Calculated properties

An ordered monolayer of the carboxylic acid C7H5F9O2 (R-COOH → RCOO* + H*, R = 1H,1H,2H,2H-perfluorohexyl, H* on a surface anion) on clean (101̄0) facet of GaN was studied in rev-vdW-DF2 (remark: this kind of calculation missed its lab check), where its energetically most favorable coverage on a per-molecule basis (out of 2.03, 2.43 and 3.04) equals 2.03 molecules/nm². Within HSE, Li on Al's site next to Li on Al's site in wurtzite AlN (P63mc) (in its lowest form at each charge) (remark: the pair may not be bound; not checked against measurements) is found to have a (-2/-3) charge transition level above the VBM at -1.5% hydrostatic volume change of 2.198 eV, a (-2/-3) charge transition level above the VBM at +1.5% hydrostatic volume change of 2.183 eV, a (-2/-3) charge transition level above the VBM at -2% biaxial strain in the (001) plane of 2.446 eV, a (-2/-3) charge transition level above the VBM at +2% biaxial strain in the (001) plane of 1.945 eV, a CTL (-2/-3) from the valence band edge at -1% strain, [100] uniaxial loading, most favourable orientation of 2.251 eV and a CTL (-2/-3) from the valence band edge at +1% strain, [100] uniaxial loading, most favourable orientation of 2.160 eV. the gas-phase silylation MoO2F2 + Si2Cl6 → MoO2(SiCl3)F + SiCl3F was studied in PBE0-D3(BJ)//ωB97X-D3(BJ) (remark: not checked against measurements), where its enthalpy of activation at 298 K (singlet pathway, from separated reactants) equals 187.6 kJ mol⁻¹. Within HSE06 on r²SCAN geometries, an O atom (bonded to 1 In and 2 Ga; 3.61 Å from the defect) (the lower in coupling of 2 such) at an O vacancy with one H 2.7 Å away (charge -1; as H on metal; the missing O was bonded to 1 In and 2 Ga; the metals nearest to the vacant site are Ga at 0.8 Å, In at 2.3 Å, Ga at 2.8 Å, Ga at 3.2 Å and Ga at 3.5 Å) in indium gallium oxide (amorphous, 1 In per 2 Ga) (remark: such values missed their lab check; a learned potential made the glass; metals trap two of the electrons, and in HSE06 such forms are almost never as stable as charge +1) is found to have a C_Q(¹⁷O) of -2.18 MHz. Within HISS, a missing O atom near the interface of Al-doped HfO₂/SiO₂ on an Si(001) substrate (0.2 Å into the amorphous HfO2 from interface 3, the second interface of SiO2 with HfO2, total charge 0, reaction: the O vacancy + H2 → 2 H on its cations) (remark: one path at one site in one model; not checked against measurements) is found to have an energy barrier from the initial state to the transition state of 0.41 eV, a reverse reaction barrier of 0.49 eV and a reaction energy (negative = exothermic) of -0.08 eV. An O atom (bonded to 3 In and 1 Zn; 3.27 Å from the defect) at an O vacancy with one H 3.4 Å away (charge -1; as H on metal; the missing O was bonded to 1 In, 1 Ga and 2 Zn; the metals nearest to the vacant site are In at 1.4 Å, In at 2.1 Å, In at 2.1 Å, Zn at 3.0 Å and Ga at 3.4 Å) in amorphous 4:2:3 indium-gallium-zinc oxide was studied in r²SCAN (remark: such values missed their lab check; a learned potential made the glass; metals trap two of the electrons, and in HSE06 such forms are almost never as stable as charge +1), where its C_Q(¹⁷O) equals -2.52 MHz and its quadrupolar asymmetry parameter ηQ equals 0.29. A nearest-neighbor Pt_Si–Liᵢ pair in silicon (total spin moment of 0 μB in the +1 charge state and 1 μB in the 0 charge state) was studied in DD-r²SCAN (remark: the spin is unsure; such values missed their lab check), where its emission FWHM at 0 K for electron capture in charge state +1 equals 0.09 eV and its 0 K emission peak width (FWHM) for capture of a VBM hole by the 0 charge state equals 0.10 eV. Within PBEsol on r²SCAN geometries, Re at an W site in a-W₆₄B₂₀N₁₆ (averaged over sites) (remark: not checked against measurements; a learned potential made the glass) is found to have a substitutional formation energy referenced to bulk Re and bulk W of -0.05 eV. Within r²SCAN-D4//ωB97X-D3(BJ), the gas-phase ligand exchange WH2Cp2 + SiH3N(CH3)2 → WH(N(CH3)2)Cp2 + SiH4 (remark: not checked against measurements; part of the path wasn't followed, so the barrier may be higher) is found to have an enthalpy of activation at 298 K (singlet pathway, from separated reactants) of 217.1 kJ mol⁻¹. Within HSE06 ΔSCF on r²SCAN+rVV10 geometries, an N atom (in C6H4N3; bonded to 2 N, and to Hf of the surface) of reacted benzotriazole (split into C6H4N3 (on Hf) and H (on O)) on bare monoclinic HfO2(-111) (coverage 0.76 per nm²) (remark: its lab check passed, but had no case like this; other products may be lower) is found to have a N 1s binding energy (referenced to the vacuum level of the adsorbate-free surface, calibrated to one measured line) of 405.36 eV. Within rev-vdW-DF2, an ordered monolayer of the phosphonic acid C18H39O3P (R-PO(OH)2 → RPO3H* + H*, R = octadecyl, H* on a surface anion) on pristine (11̄02) face of the α polymorph of Al₂O₃ (2.74 molecules per square nanometre, with 2 in the computational cell) (remark: this kind of calculation missed its lab check; such changes were mostly too negative; protons moved, so the layer isn't quite the equation's product) is found to have a ΔΦ (vacuum level shift, no band bending) of -0.32 eV. A Hf atom (bonded to 4 Cl, and to 2 O of the surface) of intact adsorbed HfCl4 on α-cristobalite SiO₂(101) slab carrying 4.9 OCH₃ per nm² of surface (coverage = 0.61/nm2) was studied in r²SCAN on r²SCAN+rVV10 geometries, where its Hf Bader charge (ground state) equals 2.43 e, its net Bader charge of the core-ionized hafnium atom, core-hole charge included equals 2.44 e and its Bader electrons gained by the adsorbate upon core-hole creation (overestimates the charge transfer) equals 0.18. An In atom (bonded to 5 O; 2.67 Å from the defect) at an O vacancy (charge 0; the missing O was bonded to 3 In and 1 Zn; nearest metals In at 1.7 Å, In at 2.2 Å, Zn at 2.3 Å, In at 2.7 Å and Zn at 3.4 Å) in indium zinc oxide (amorphous, 2 In per 1 Zn) was studied in r²SCAN (remark: not checked against measurements; a learned potential made the glass; it may ionize in a larger cell; with the core hole its sign may differ), where its initial-state In 1s core-level shift (CLS) from the mean In binding energy in the defect-free film equals 0.20 eV and its initial-state ΔBE(In 1s) vs. the same atom without the defect equals 0.05 eV. Within LC-ωPBE-D3(BJ)/SMD//B3LYP-D4, aqueous HF–H₃O⁺ etching of the Si-O bond of SiF₂-O in the ring cluster SiF₂O(SiH₂O) (model of strained SiO₂) (reactants plus 3 explicit H2O, preformed etchant complex conc. 1 M, associative mechanism, alt. to lowest path found) (remark: this method missed its lab check; rough, as a constrained structure stands in for a saddle) is found to have a Gibbs free energy of activation ΔG‡ at 25 °C for the greatest climb from the reactants or any previously reached minimum of 36.1 kJ mol⁻¹. Pd on Ga's site in zinc-blende GaAs (F-43m) (net spin 2 μB at charge -1 and 1 μB at charge -2) was studied in HSE (remark: the spin is unsure; from an extrapolated curve; such barriers missed their lab check, and real ones can be far lower), where its classical electron capture barrier at charge -1 from the configuration coordinate diagram equals 0.02 eV and its classical thermal barrier for hole capture from the 1D configuration-coordinate model, starting charge state -2 equals 1.44 eV. Within r²SCAN+rVV10, the reaction B-N + HBr → B-Br + H-N of one molecule with one B-N bond in sp²-hybridized amorphous BN (single reaction site picked for a low TS: breaking bond 1.45 Å, first shell of attacked B 3 N, first shell of leaving N 3 B, angles to the bond at leaving atom 112° and 115°) (remark: this method missed its lab check on reaction energies; the glass is a bond-switching model; the molecule splits at another bond first; the attacked bond doesn't fully break) is found to have a free energy change of the reaction at 25 °C with every gaseous species at 1 bar of -0.32 eV, a free energy change of the reaction at 400 °C with every gaseous species at 1 bar of 0.29 eV and a free energy change of the reaction at 900 °C with every gaseous species at 1 bar of 1.07 eV. Al on Y's site next to Ca on Y's site in cubic Y2O3 (Ia-3) (charge -1, on the Y site with 6 O at 2.25 to 2.33 Å, atom: O with 1 Al at 1.85 Å, 2 Y at 2.38 to 2.40 Å and 1 Ca at 2.57 Å, 1.8 Å from the defect) was studied in r²SCAN, where its net Bader charge on O in the ground state equals -1.58 e and its Bader charge difference Δq of O (defective minus pristine crystal) equals -0.11 e. Within rev-vdW-DF2, Si₂Cl₆* → SiCl₂SiCl₃* + Cl* on C54-TiSi₂(111), Si-terminated, 8.8 Cl nm⁻² precoverage (slab cell with a surface area of 1.36 nm²) (remark: the layer has a lower arrangement that the search missed; the surface itself rearranges; counts from the reactant's rearranged layer; the search may have missed a lower arrangement of the layer; may include a further rebuilding of the surface) is found to have a breaking Si-Cl bond distance at the TS of 2.58 angstrom, an abs(ν_imag) at the TS, rigid slab of 139 1/cm, a net atomic Bader charges summed over the adsorbate in the transition state of -0.38 e and a ZPE correction to the forward barrier of -0.03 eV. Within HISS, N on Ge's site next to interstitial O in diamond-cubic Ge (Fd-3m) (net spin 0 μB at charge +1 and 1 μB at charge 0) (remark: other motions may carry the capture; the carrier moves to other atoms on the way, and a lower barrier may exist; one vibration describes it poorly; such barriers missed their lab check, and real ones can be far lower) is found to have a Marcus barrier for electron capture in charge state +1 of 0.10 eV. A nearest-neighbor F_O–Fe_Ga pair in monoclinic gallia (+1 charge state, total spin 5/2, 3-coordinate O site (average O–Ga distance 1.91 Å) and 6-coordinate Ga site (average Ga–O distance 2.00 Å), approximate point group C1) was studied in PBEsol on HSE06 geometries, where its net spin magnetization summed over all F sites equals 0.05 electrons, its net spin magnetization summed over all Fe sites equals 4.05 electrons, its net spin magnetization summed over all Ga sites equals 0.06 electrons and its net spin magnetization summed over all O sites equals 0.84 electrons. the uncharged aqueous species [RuO(SO₄)(H₂O)₄] (octahedral, triplet, ligand bound by 1 sulfuryl O; ligand, in any protonation state: sulfate) was studied in ωB97M-V/SMD//B3LYP-D4 with 12 explicit outer waters, where its combined IAO charge of all outer-sphere H2O molecules equals 0.24 e. Within r²SCAN, a Ga atom (bonded to 4 O; 3.65 Å from the defect) at an O vacancy holding one H (charge +1; as H on metal; the missing O was bonded to 1 Ga and 3 Zn; nearest metals Ga at 1.8 Å, Zn at 2.3 Å, Zn at 2.4 Å, Zn at 2.5 Å and Zn at 3.6 Å) in amorphous Ga-Zn oxide (Ga:Zn = 1:2) (remark: not checked against measurements; a learned potential made the glass; without the cell's charged background, about 0.2 eV higher per unit of positive charge; with the core hole its sign may differ) is found to have an initial-state Ga 1s core-level shift (CLS) from the mean Ga binding energy in the defect-free film of -0.15 eV and an initial-state ΔBE(Ga 1s) vs. the same atom without the defect of -0.14 eV. one additional B atom incorporated in an amorphous Ti₄₂Si₈N₅₀ matrix (in one cell, at the most stable site, with nearby atoms Si 1.91, Si 1.98, Ti 2.16, Ti 2.28, Ti 2.34, Ti 2.35 Å away, without zero-point energy) was studied in PBEsol on rescaled r²SCAN geometries (remark: not checked against measurements; a learned potential made the glass), where its solution energy at the most stable site per atom, relative to α-rhombohedral B equals -1.13 eV. Within ωB97X-D3(BJ), gaseous Co2(CO)8⁻ (doublet, anion of: dicobalt octacarbonyl) is found to have a q_Hirshfeld per Co atom of -0.10 e, a minimum Hirshfeld charge on a single CO ligand of -0.11 e, a most positive carbonyl ligand charge (Hirshfeld) of -0.09 e, a Hirshfeld spin on each Co of 0.62 and a Hirshfeld α − β electron population per carbonyl ligand of -0.03.